First-principles data

| crystal | symmetry | case | functional | result |
|---|---|---|---|---|
| TiIrAu | - | thin (100)-oriented layer, film thickness ~13 Å, plane indexed on the ordered lattice | HSE06 | electronic density of states near the Fermi level (within about 0.2 eV) 0.519 states/eV per atom |
| NbCrN | P4/nmm | - | mBEEF | electronic density of states near the Fermi level (within about 0.2 eV) 0.380 states/eV per atom |
| (11-20) BaAu6Ge surface | R-3m, rhombohedral | slab thickness = 10.2 Å | WC | electronic density of states near the Fermi level (within about 0.2 eV) 0.267 states/eV per atom |
| WCuAl | P3112 | (0001) surface, 10.6 Å film | HISS | electronic density of states near the Fermi level (within about 0.2 eV) 0.430 states/eV per atom |
| Pd4P | I41/a | (110) surface, 5.4 Å film | PBEsol | electronic density of states near the Fermi level (within about 0.2 eV) 0.467 states/eV per atom |
| Ti2Sn | I4/mmm | - | HSE06 | electronic density of states near the Fermi level (within about 0.2 eV) 0.819 states/eV per atom; ⟨vF⟩ 2.146 10⁵ m/s |
| (110) NbW3 surface | Fm-3m, cubic | slab thickness = 4.5 Å | r2SCAN | electronic density of states near the Fermi level (within about 0.2 eV) 0.946 states/eV per atom |
| (110) PdNiSb surface | F-43m, cubic | slab thickness = 10.4 Å | r2SCAN+rVV10 | electronic density of states near the Fermi level (within about 0.2 eV) 0.691 states/eV per atom |
| MgSc3Zn | Cmcm | (010) surface, 9.5 Å film | r2SCAN | electronic density of states near the Fermi level (within about 0.2 eV) 1.144 states/eV per atom |
| InGeTe3 | P2_1/m, monoclinic | - | WC | electronic density of states near the Fermi level (within about 0.2 eV) 0.436 states/eV per atom |
| (11-20) Co3NiAl3 surface | R3m, rhombohedral | slab thickness = 6.6 Å | PBEsol | electronic density of states near the Fermi level (within about 0.2 eV) 1.057 states/eV per atom; spin polarization near EF -54.87 %; largest atomic spin magnetic moment 1.571 μ_B |
| SrMgZn2Ge2 | - | thin (11-20)-oriented layer, thickness: approx. 9 Å, indexing: ordered cell, substitution: Ag for outermost Zn | LDA | electronic density of states near the Fermi level (within about 0.2 eV) 0.436 states/eV per atom |
| Ta3W2Mo | P3m1, trigonal | - | PBEsol | electronic density of states near the Fermi level (within about 0.2 eV) 0.797 states/eV per atom; arithmetic mean of the Voigt and Reuss shear moduli 81.81 GPa; E_Hill 221.9 GPa; C11 354.9 GPa; C12 205.3 GPa; C13 204.7 GPa |
| (001) LaRhIn2 surface | Cmcm, orthorhombic | slab thickness = 7.9 Å | HSE06 | electronic density of states near the Fermi level (within about 0.2 eV) 0.519 states/eV per atom |
| BaIrGa2 | R-3m, rhombohedral | - | LDA | electronic density of states near the Fermi level (within about 0.2 eV) 0.707 states/eV per atom; ⟨vF⟩ 5.200 10⁵ m/s |
| ZrAuCu | P-6m2 | (11-20) surface, 13.4 Å film | r2SCAN | electronic density of states near the Fermi level (within about 0.2 eV) 0.805 states/eV per atom |